DFT results

| crystal | symmetry | case | functional | remark | result |
|---|---|---|---|---|---|
| Ni$_3$Ta | P6$_3$/mmc | (0001) surface, 8.5 Å thick layer | optB86b-vdW | - | density of electronic states g(E) within roughly 0.2 eV on either side of the Fermi level 0.669 states/eV per atom |
| Cr$_2$Pt$_4$Rh$_3$ | C2/m | - | r2SCAN+rVV10 | not the ground state; doubtful | density of electronic states g(E) within roughly 0.2 eV on either side of the Fermi level 0.985 states/eV per atom; spin polarization ratio near the Fermi energy 34.64 %; max. atomic spin moment m$_s$ 3.064 μB |
| BaRuY$_3$ | Pmma | - | HSE06 | - | density of electronic states g(E) within roughly 0.2 eV on either side of the Fermi level 0.730 states/eV per atom |
| CuPtZn$_3$ | C2/c | (0 0 1) surface, 4.3 Å thick layer | HISS | doubtful | density of electronic states g(E) within roughly 0.2 eV on either side of the Fermi level 0.289 states/eV per atom |
| CaFeGe$_2$Mn | I$\bar{4}$m2 | (1 0 0) surface, 5.8 Å thick layer | r2SCAN | - | density of electronic states g(E) within roughly 0.2 eV on either side of the Fermi level 0.475 states/eV per atom; spin polarization ratio near the Fermi energy -19.45 %; max. atomic spin moment m$_s$ 3.396 μB |
| Sc2ZrO | P63/mmc | (10-10) surface, 13.6 Å film | HSE06 | - | density of electronic states g(E) within roughly 0.2 eV on either side of the Fermi level 0.705 states/eV per atom |
| Ir$_5$Rh$_4$ | I4/mmm | (0 0 1) surface, 5.7 Å thick layer | r2SCAN+SOC | doubtful | density of electronic states g(E) within roughly 0.2 eV on either side of the Fermi level 1.329 states/eV per atom |
| BiHfMg | - | thin (100)-oriented layer, ~11 Å thick ({110} of the parent tetragonal lattice), outermost Mg replaced by Hg | HSE06 | - | density of electronic states g(E) within roughly 0.2 eV on either side of the Fermi level 0.290 states/eV per atom |
| GeMn$_2$ | P$\bar{6}$2m | (10$\bar{1}$0) surface, 11.1 Å thick layer | PBEsol | - | density of electronic states g(E) within roughly 0.2 eV on either side of the Fermi level 0.848 states/eV per atom; spin polarization ratio near the Fermi energy -14.78 %; max. atomic spin moment m$_s$ 3.255 μB |
| Ag$_3$Pt | - | thin (010)-oriented layer, around 8 Å thick, {110} surface in the parent cubic setting, substitutional Au on the outermost Ag sites | HSE06 | - | density of electronic states g(E) within roughly 0.2 eV on either side of the Fermi level 0.201 states/eV per atom |
| HfSiTa | I4/mmm | (0 0 1) surface, 21.7 Å thick layer | r2SCAN | - | density of electronic states g(E) within roughly 0.2 eV on either side of the Fermi level 0.500 states/eV per atom |
| AuIn | P6$_3$/mmc | - | optB86b-vdW | - | density of electronic states g(E) within roughly 0.2 eV on either side of the Fermi level 0.427 states/eV per atom; Fermi velocity averaged over the Fermi surface 10.16 10⁵ m/s |
| Ti3FeIr2 | P4/mmm | (110) surface, 10.3 Å film | PBEsol | - | density of electronic states g(E) within roughly 0.2 eV on either side of the Fermi level 0.891 states/eV per atom |
| Au$_4$InSn$_2$ | Pbam | (0 1 0) surface, 15.6 Å thick layer | r2SCAN | - | density of electronic states g(E) within roughly 0.2 eV on either side of the Fermi level 0.329 states/eV per atom |
| CoGa$_2$Ir | P4/mmm | (1 1 0) surface, 8.3 Å thick layer | LDA | - | density of electronic states g(E) within roughly 0.2 eV on either side of the Fermi level 0.679 states/eV per atom; max. atomic spin moment m$_s$ 0.001 μB |
| Sc$_3$Si$_2$Zn$_4$ | P$\bar{6}$2m | (10$\bar{1}$0) surface, 22.2 Å thick layer | HSE06 | - | density of electronic states g(E) within roughly 0.2 eV on either side of the Fermi level 0.271 states/eV per atom |
| B$_2$Fe$_2$N$_3$Y$_3$ | I4/mmm | (1 0 0) surface, 6.8 Å thick layer | LDA | - | density of electronic states g(E) within roughly 0.2 eV on either side of the Fermi level 0.542 states/eV per atom; spin polarization ratio near the Fermi energy -41.58 %; max. atomic spin moment m$_s$ 2.045 μB |
| Sc4Ru2PdGa | R-3m | (11-20) surface, 11.4 Å film | HSE06 | - | density of electronic states g(E) within roughly 0.2 eV on either side of the Fermi level 0.485 states/eV per atom |
| Al$_4$Ir$_3$Rh | I4/mmm | (1 0 0) surface, 4.2 Å thick layer | HSE12 | - | density of electronic states g(E) within roughly 0.2 eV on either side of the Fermi level 0.436 states/eV per atom |
| GePt$_4$Y | - | thin (001)-oriented layer, thickness: approx. 14 Å, indexing: ordered cell | HSE06 | - | density of electronic states g(E) within roughly 0.2 eV on either side of the Fermi level 0.280 states/eV per atom |
| GaTi$_3$Zn$_2$ | P4/mmm | - | v2-sregTM | - | density of electronic states g(E) within roughly 0.2 eV on either side of the Fermi level 0.966 states/eV per atom |
| Au$_5$Pt$_4$ | I4/mmm | (1 1 0) surface, 6.0 Å thick layer | r2SCAN | - | density of electronic states g(E) within roughly 0.2 eV on either side of the Fermi level 0.809 states/eV per atom |
| Al$_2$InZn$_2$ | - | thin (100)-oriented layer, thickness: approx. 10 Å, indexing: ordered cell | r2SCAN | doubtful | density of electronic states g(E) within roughly 0.2 eV on either side of the Fermi level 0.373 states/eV per atom |
| CaIr2Zn4 | I4/mmm | (101) surface, 12.3 Å film | r2SCAN+SOC | - | density of electronic states g(E) within roughly 0.2 eV on either side of the Fermi level 0.549 states/eV per atom |
| AgAlCoTi | P4mm | (1 1 0) surface, 16.1 Å thick layer | HSE06 | - | density of electronic states g(E) within roughly 0.2 eV on either side of the Fermi level 0.480 states/eV per atom |
| Sc$_2$Y$_3$ | C2/c | - | PBEsol | - | density of electronic states g(E) within roughly 0.2 eV on either side of the Fermi level 1.772 states/eV per atom; Voigt–Reuss–Hill shear modulus 28.29 GPa; Hill-averaged Young's modulus 70.74 GPa; polycrystalline Poisson's ratio ν (Hill average) 0.251; polycrystalline longitudinal sound velocity 4.488 km s⁻¹; S-wave velocity of the polycrystalline material 2.589 km s⁻¹ |
| Rh$_2$YZn$_2$ | P4/mbm | (1 0 0) surface, 14.4 Å thick layer | r2SCAN | - | density of electronic states g(E) within roughly 0.2 eV on either side of the Fermi level 0.386 states/eV per atom |
| BaLa$_4$ | I4/mmm | (1 0 1) surface, 7.3 Å thick layer | r2SCAN | - | density of electronic states g(E) within roughly 0.2 eV on either side of the Fermi level 1.686 states/eV per atom |
| Pt$_2$RhRu$_5$ | P3m1 | - | MS0 | - | density of electronic states g(E) within roughly 0.2 eV on either side of the Fermi level 0.976 states/eV per atom |
| Sc3Mn2PdGe3 | Amm2 | (010) surface, 22.5 Å film | HSE06 | not the ground state | density of electronic states g(E) within roughly 0.2 eV on either side of the Fermi level 0.298 states/eV per atom; spin polarization ratio near the Fermi energy 17.89 %; max. atomic spin moment m$_s$ 4.130 μB |
| Ga$_2$Ir$_2$MgSc | P$\bar{3}$m1 | (11$\bar{2}$0) surface, 4.3 Å thick layer | r2SCAN | doubtful | density of electronic states g(E) within roughly 0.2 eV on either side of the Fermi level 0.480 states/eV per atom |
| As$_2$C$_2$Nb$_3$Ti | P3m1 | - | OFR2 | - | density of electronic states g(E) within roughly 0.2 eV on either side of the Fermi level 0.283 states/eV per atom |